DFT results

TiSi (titanium monosilicide) (space group Pnma, orthorhombic), Mn substitutional on Ti (Mn(Ti)) by r²SCAN (remark: not checked against measurements) -> solution energy (against bulk Mn and bulk Ti) 1.69 eV
Ti5Si3 (pentatitanium trisilicide) (space group P63/mcm, hexagonal), Hf substitutional on Si (Hf(Si)) by PBEsol on r²SCAN geometries (remark: not checked against measurements) -> solution energy (against bulk Hf and bulk Si) 4.05 eV
TaB2 (space group P6/mmm), Ga on B's site by r²SCAN (remark: not checked against measurements; the ideal crystal is unstable in this method) -> solution energy (against bulk Ga and bulk B) 3.87 eV
one excess Rh atom in hydrogenated a-SiCN at 21 at.% H, q = +3 e, Fermi level in mid-gap, arithmetic mean over the global-minimum sites of the cells by DD-PBE0 on r²SCAN geometries (remark: not checked against measurements; the glass is a bond-switching model; the guest binds to a flaw of the glass in some cells) -> solution energy (against a free Rh atom) -1.79 eV
NbC (niobium monocarbide) (space group Fm-3m, cubic), Os substitutional on C (Os(C)), rich limits from the elemental reference phases or the onset of spontaneous vacancy formation, neglecting secondary compound phases by r²SCAN (remark: not checked against measurements) -> solution energy (Nb-rich, Os from bulk Os) 6.04 eV, solution energy (C-rich, Os from bulk Os) 6.10 eV
additional cobalt atom in the amorphous Hf2Si2O5N2 matrix, q = +3 e, Fermi level in mid-gap, arithmetic mean over the global-minimum sites of the cells by PBEsol on r²SCAN geometries (remark: not checked against measurements; a learned potential made the glass; charge or spin leaves the guest in some cells; this method may prefer other sites) -> solution energy (against bulk Co) 3.53 eV, solution energy (against a free Co atom) -2.29 eV
TiB2 (titanium diboride) (space group P6/mmm, hexagonal), Au substitutional on Ti (Au(Ti)), rich limits from the elemental reference phases or the onset of spontaneous vacancy formation, neglecting secondary compound phases by RPBE on r²SCAN geometries (remark: not checked against measurements; may not be converged with the cell's size) -> solution energy (Ti-rich, Au from bulk Au) 7.25 eV, solution energy (B-rich, Au from bulk Au) 4.15 eV
RhSi (rhodium silicide) (space group Pnma, orthorhombic), Ar bound to the Rh vacancy, Ar in a Rh vacancy surrounded by 3 Rh and 5 Si, Si host atoms displaced from ideal sites, vacancy creation included, Ar supplied as gas, removed Rh to pure Rh by PBEsol on rescaled r²SCAN geometries (remark: not checked against measurements) -> solution energy (without zero-point energy) 8.30 eV, solution energy (with zero-point energy from r2SCAN) 8.34 eV